Crystal, Space group, Method, Remark, Result
SnPtS4, No. 74, DFT (PBEsol), without LO-TO splitting, ω_max(Γ) 340 cm^-1
Ga2AlP2As, No. 44, hybrid DFT (HSE06), doubtful: it includes the strain energy of another functional's geometry, enthalpy of formation -0.6 eV atom⁻¹